Simulation summary

Crystal & Symmetry & System & Method & Remark & Result \\
\hline
CrMoO4F & P4/nmm & (101) surface, ending in half a plane of Cr2O4 over Mo, from the bulk band edges & r²SCAN+U & - & valence band maximum below the vacuum level 6.36 eV \\
CaMoF6 & R-3 & (01-12) surface, ending in F over 2 F, from the bulk band edges & DFT-HSE06 & - & conduction band minimum below the vacuum level 5.09 eV \\
gugiaite (BeCa2Si2O7) & - & (101) surface plane, top layer O, then Ca, 2 O, Si and BeO & DFT-r2SCAN & - & surface relaxation Δz of the outer O atoms (relative to the slab center, outward positive) 0.03 Å \\
lead selenide (PbSe) & P63mc, #186 & (10-10) surface plane, top layer Se, then 2 Pb & r²SCAN+rVV10 & - & surface relaxation Δz of the outer Se atoms (relative to the slab center, outward positive) -0.15 Å \\
KPaAs2O8 & P-3m1, #164 & O vacancy (V_O), Wyckoff 2d, x = 1/3, y = 2/3, z = 0.01 & r²SCAN with HSE06 band edges & further charges may be stable; The perfect crystal gains by a distortion that a defect or a carrier set off in another calculation, so it is probably unstable at 0 K, and these numbers are for the undistorted form; Its formation energy is below zero at every Fermi level, so either the crystal takes up this defect in bulk, or a competing phase that would limit it isn't listed & number of unpaired electrons (q = +2) 0.00; number of unpaired electrons (q = +1) 1; number of unpaired electrons (q = 0) 0.00 \\
RbVO2(SeO4)·3H2O & P21, #4 & (10-1) surface plane, top layer half a layer of Rb2O2, then H, from the bulk band edges & DFT-r2SCAN & - & conduction band minimum below the vacuum level 3.84 eV \\
barium indium oxide (Ba4In2O7) & Cmcm, #63 & (021) surface plane, top layer half a layer of In, then Ba, from the bulk band edges & DFT-HSE06 & - & valence band maximum below the vacuum level 3.66 eV \\
rutile MgF2 & P42/mnm & interstitial F, in the growth that favours it most & r²SCAN with HSE06 band edges & - & ΔHf (EF = E_VBM + Eg/2) 1.03 eV \\
calcium tetrafluoroborate (Ca(BF4)2) & R-3, #148 & - & r²SCAN+rVV10 & - & E_above_hull 22 meV per atom; E_coh 5.46 eV/atom; ρ 2.91 g/cm^3 \\
zinc oxide (ZnO) & - & Al-In pair (Al_Zn–In_Zn) & PBE0 & - & pairing energy (Al_Zn¹⁺ + In_Zn¹⁺ → (Al_Zn-In_Zn)²⁺, positive means attraction) -0.48 eV \\
Ca3B2N4 & Pnnm, #58 & Pm dopant on a Ca site (Pm_Ca), 2a site at x = 0, y = 0, z = 0, growth conditions giving the lowest defect formation energy & r²SCAN with HSE06 band edges & further charges may be stable & defect formation energy ΔHD,q (q = +1, EF = EV) -1.90 eV; defect formation energy ΔHD,q (q = 0, EF = EV) 1.14 eV; defect formation energy ΔHD,q (q = -1, EF = EV) 4.99 eV \\
gallium selenide (GaSe) & P-6m2, #187 & Sb dopant on a Se site (Sb_Se), 2i site at (2/3, 1/3, 0.15), under the growth conditions most favorable for the defect & r²SCAN+rVV10 with HSE06 band edges & - & ΔHf (EF = E_VBM + Eg/2) 0.61 eV \\
magnesium oxide (MgO) & - & diffusion of interstitial Ti, charge state +2, unpaired electrons: 2 & RPA+ on HSE06's orbitals & In r2SCAN a form with the displaced host atom further from the guest, or the host further rearranged, lies up to 0.2 eV below the lowest compact form; this method missed its lab check & 3D migration barrier 0.99 eV \\
alpha-Al2O3 & R-3c & C on Al's site next to Ca on Al's site & PBE0 & the host may rearrange around C_Al–Ca_Al(+2) & pairing energy (C_Al¹⁺ + Ca_Al¹⁺ → (C_Al-Ca_Al)²⁺, positive means attraction) 1.19 eV \\
Ag2BeSiSe4 & I-4 & Se vacancy & DFT-HSE06 & - & (2+/0) transition level above the valence band 0.69 eV; (2+/0) transition level below the conduction band 1.75 eV; (0/1-) acceptor level above the valence band 2.17 eV; (0/1-) acceptor level below the conduction band 0.27 eV; (1-/2-) double acceptor level above the valence band 2.33 eV; (1-/2-) double acceptor level below the conduction band 0.11 eV \\
La-Cu-In compound La2Cu2In & P4/mbm, #127 & (100) surface plane, top layer half a layer of In, then Cu & DFT-r2SCAN & - & surface relaxation Δz of the outer In atoms (relative to the slab center, outward positive) -0.31 Å \\